BaCu$_2$InS$_4$ (I$\bar{4}$2m) | SevenNet-0 (machine-learned potential) (remark: without LO-TO splitting) | highest-frequency Γ mode without LO–TO splitting 292 cm^-1